Simulation summary

Crystal  System  Theory  Remark  Result
SiOCH, modeled as methylated amorphous SiO2 with 2.8 Si-CH3 and 1.4 OH per nm²  reaction O-H* + Ru(EtCp)2 → O-Ru(EtCp)* + EtCpH (Ru(EtCp)2 = bis(ethylcyclopentadienyl)ruthenium) at a full inhibitor layer of HCOOH (bound by HCOOH + OH* → CHO2* + H2O; 1.4 per nm²), less one molecule per cell,, lateral cell area 1.45 nm², under 10 Pa of gas  transition-state theory on optB88-vdW//r²SCAN+rVV10  not checked against measurements; one patch of a glass that a learned potential made; the slab may have a lower form; with estimated vibrations  log10 of the net rate per site in s⁻¹ at 150 °C, ignoring competing reactions -20.7; log10 of the net rate per site in s⁻¹ at 250 °C, ignoring competing reactions -16.0; log10 of the net rate per site in s⁻¹ at 350 °C, ignoring competing reactions -12.9
H/Si(100)-(2×1) at one H per dimer atom  reaction Si-H* + Hf(MeCp)2Me(OMe) → Si-Me* + HfH(MeCp)2(OMe) (Hf(MeCp)2Me(OMe) = methoxo(methyl)bis(methylcyclopentadienyl)hafnium), lateral cell area 1.18 nm², under 10 Pa of gas  transition-state theory on rev-vdW-DF2//r²SCAN+rVV10  this method missed its lab check on sticking probabilities; with estimated vibrations  log10 of the net rate per site in s⁻¹ at 150 °C, ignoring competing reactions -12.6; log10 of the net rate per site in s⁻¹ at 250 °C, ignoring competing reactions -10.8; log10 of the net rate per site in s⁻¹ at 350 °C, ignoring competing reactions -9.5; log10 of the net rate per site in s⁻¹ at 450 °C, ignoring competing reactions -8.6
bare W(110)  reaction Mo(NMe2)4 → C8H23MoN4* + H* (by C-H scission; Mo(NMe2)4 = tetrakis(dimethylamido)molybdenum) at a full inhibitor layer of acetic acid (bound by AcOH → C2H3O2* + ½ H2; 7.4 per nm²), 1.48 nm² cell, gas at 10 Pa  transition-state theory on rev-vdW-DF2//r²SCAN+rVV10  not checked against measurements; from a constrained structure, not a true saddle; the final products' energy is unknown; the inhibitors move aside, over an unknown barrier; with estimated vibrations  log10 of the net rate per site in s⁻¹ at 150 °C, ignoring competing reactions -59.1; log10 of the net rate per site in s⁻¹ at 250 °C, ignoring competing reactions -49.0; log10 of the net rate per site in s⁻¹ at 350 °C, ignoring competing reactions -42.1
Cu (111), bare  reaction [C4H9S]* + Hf(MeCp)2Me(OMe) → Me* + [C4H9S]Hf(MeCp)2(OMe)* (Hf(MeCp)2Me(OMe) = methoxo(methyl)bis(methylcyclopentadienyl)hafnium) at a full inhibitor layer of butanethiol (bound by BuSH → C4H9S* + ½ H2; 6.1 per nm²), lateral cell area 1.48 nm², under 10 Pa of gas  transition-state theory on optB88-vdW//r²SCAN+rVV10  not checked against measurements; a higher saddle may lie on the way; a product has no bond to the surface, and might desorb; a surface atom is drawn up, over an unknown barrier; an inhibitor lifts off the surface, over an unknown barrier; from a constrained structure, not a true saddle; includes a rearrangement of the surface; the product can fall back, so it assumes a further step that takes 1 s; the top may be a constrained point on the way into the layer; with estimated vibrations  log10 of the net rate per site in s⁻¹ at 150 °C, ignoring competing reactions -21.8; log10 of the net rate per site in s⁻¹ at 250 °C, ignoring competing reactions -20.6; log10 of the net rate per site in s⁻¹ at 350 °C, ignoring competing reactions -19.7
Cu native-oxide surrogate, Cu2O(100) with 5.6 bridging OH per square nanometer  reaction O-[C3H9Si]* + HfCl4 → O-HfCl3* + [C3H9Si]Cl at a full inhibitor layer of (dimethylamino)trimethylsilane (bound by SiMe3(NMe2) + H* → SiC3H9* + C2H7N; 2.8 per nm²), lateral cell area 1.43 nm², under 10 Pa of gas  transition-state theory on HSE06-D3(BJ)//r²SCAN+rVV10  not checked against measurements; other bonds change too; with estimated vibrations  log10 of the net rate per site in s⁻¹ at 150 °C, ignoring competing reactions -25.1; log10 of the net rate per site in s⁻¹ at 250 °C, ignoring competing reactions -20.6; log10 of the net rate per site in s⁻¹ at 350 °C, ignoring competing reactions -17.6
OH-terminated amorphous HfO2 (6.7 OH nm⁻²)  reaction MoO2Cl2 → MoO2Cl* + Cl* at a full inhibitor layer of aniline (bound by aniline + OH* → C6H6N* + H2O; 4.2 per nm²), lateral cell area 1.19 nm², under 10 Pa of gas  transition-state theory on HSE06-D3(BJ)//r²SCAN+rVV10  not checked against measurements; an unconfirmed saddle; in the adsorbed product the ligand only bridges to the surface; one patch of a glass that a learned potential made; the product can fall back, so it assumes a further step that takes 1 s; with estimated vibrations  log10 of the net rate per site in s⁻¹ at 250 °C, ignoring competing reactions -16.5; log10 of the net rate per site in s⁻¹ at 400 °C, ignoring competing reactions -15.9; log10 of the net rate per site in s⁻¹ at 550 °C, ignoring competing reactions -15.5
bare TiN(100) slab  reaction AlMe2(OiPr) → C5H12AlO* + H* (by C-H scission, with the H going to the surface's N; AlMe2(OiPr) = isopropoxodimethylaluminium), lateral cell area 1.16 nm², under 10 Pa of gas  transition-state theory on r²SCAN+rVV10  this method missed its lab check on sticking probabilities; the product can fall back, so it assumes a further step that takes 1 s  log10 of the net rate per site in s⁻¹ at 150 °C, ignoring competing reactions -15.1; log10 of the net rate per site in s⁻¹ at 250 °C, ignoring competing reactions -12.3; log10 of the net rate per site in s⁻¹ at 350 °C, ignoring competing reactions -10.5; log10 of the net rate per site in s⁻¹ at 450 °C, ignoring competing reactions -9.1
Ru (0001), bare  reaction Mo(cht)(CO)3 → C10H7MoO3* + H* (by C-H scission; Mo(cht)(CO)3 = tricarbonyl(cycloheptatriene)molybdenum), lateral cell area 1.01 nm², under 10 Pa of gas  transition-state theory on r²SCAN+rVV10  this method missed its lab check on sticking probabilities; assumes that the H is carried off; other bonds change too; the adsorbed molecule has a nearly broken bond  log10 of the net rate per site in s⁻¹ at 150 °C, ignoring competing reactions 2.7; log10 of the net rate per site in s⁻¹ at 250 °C, ignoring competing reactions 4.1; log10 of the net rate per site in s⁻¹ at 350 °C, ignoring competing reactions 4.1; log10 of the net rate per site in s⁻¹ at 450 °C, ignoring competing reactions 4.1
OH-terminated amorphous Al2O3 (7.2 OH nm⁻²)  reaction O-H* + Hf(NMe2)4 → O-Hf(NMe2)3* + HNMe2 (Hf(NMe2)4 = tetrakis(dimethylamido)hafnium) at a full inhibitor layer of acetylacetone (enol) (bound by Hacac + OH* → C5H7O2* + H2O; 3.6 per nm²), less one molecule per cell,, lateral cell area 1.11 nm², under 10 Pa of gas  transition-state theory on rev-vdW-DF2//r²SCAN+rVV10  not checked against measurements; an unconfirmed saddle; one patch of a glass that a learned potential made; the separated products may be too high; the slab has a lower form; with estimated vibrations  log10 of the net rate per site in s⁻¹ at 150 °C, ignoring competing reactions -19.1; log10 of the net rate per site in s⁻¹ at 250 °C, ignoring competing reactions -16.9; log10 of the net rate per site in s⁻¹ at 350 °C, ignoring competing reactions -15.4
amorphous Si3N4 with 4.3 NH2 and 4.3 NH per nm², carrying the product of RuO4 → RuO4* (with new covalent bonds)  reaction RuO2(μ-O)2* + H2 → RuHO(OH)(μ-O)2*, lateral cell area 1.16 nm², under 10 Pa of gas  transition-state theory on r²SCAN+rVV10  not checked against measurements; a spin crossing wasn't calculated; its edge-sharing tetrahedra may be unusually reactive; one patch of a glass that a learned potential made; the precursor's own reaction is doubtful; the product can fall back, so it assumes a further step that takes 1 s; the slab has a lower form; with estimated vibrations  log10 of the net rate per site in s⁻¹ at 150 °C, ignoring competing reactions -10.7; log10 of the net rate per site in s⁻¹ at 250 °C, ignoring competing reactions -10.7; log10 of the net rate per site in s⁻¹ at 350 °C, ignoring competing reactions -10.7; log10 of the net rate per site in s⁻¹ at 450 °C, ignoring competing reactions -10.8
Mo (110), bare  reaction MoOF4 → MoOF3* + F* at a full inhibitor layer of bis(dimethylamino)dimethylsilane (bound by SiMe2(NMe2)2 → SiC6H17N2* + ½ H2; 2.0 per nm²), lateral cell area 1.54 nm², under 10 Pa of gas  transition-state theory on optB88-vdW//r²SCAN+rVV10  not checked against measurements; its electronic state is in doubt; the inhibitors move aside, over an unknown barrier; the product can fall back, so it assumes a further step that takes 1 s; with estimated vibrations  log10 of the net rate per site in s⁻¹ at 250 °C, ignoring competing reactions 1.8; log10 of the net rate per site in s⁻¹ at 400 °C, ignoring competing reactions 1.4; log10 of the net rate per site in s⁻¹ at 550 °C, ignoring competing reactions 1.2
OH-terminated amorphous Ta2O5 (4.7 OH nm⁻²)  reaction O-H* + Hf(NMe2)4 → O-Hf(NMe2)3* + HNMe2 (Hf(NMe2)4 = tetrakis(dimethylamido)hafnium) at a full inhibitor layer of (dimethylamino)trimethylsilane (bound by SiMe3(NMe2) + H* → SiC3H9* + C2H7N; 3.9 per nm²), less one molecule per cell,, lateral cell area 1.27 nm², under 10 Pa of gas  transition-state theory on optB88-vdW//r²SCAN+rVV10  not checked against measurements; an unconfirmed saddle; one patch of a glass that a learned potential made; the slab has a lower form; with estimated vibrations  log10 of the net rate per site in s⁻¹ at 150 °C, ignoring competing reactions 0.7; log10 of the net rate per site in s⁻¹ at 250 °C, ignoring competing reactions -0.5; log10 of the net rate per site in s⁻¹ at 350 °C, ignoring competing reactions -1.3